Calculated properties

When Sc_{Ti} (site 2 of 2) in C4CrTi3 (No. 166) (1 in every 12 substituted) is calculated with DFT (r2SCAN), the electronic density of states near the Fermi level (within about 0.4 eV) is 0.291 states/eV per atom, the spin polarisation in the vicinity of the Fermi level is 50.50 %, the net μ_spin per cell is 6.373 μB and the highest spin magnetic moment among all atomic sites is 1.841 μB.

When TaNbN2 (P-62m) is calculated with DFT (r2SCAN), the electronic density of states near the Fermi level (within about 0.4 eV) is 0.069 states/eV per atom.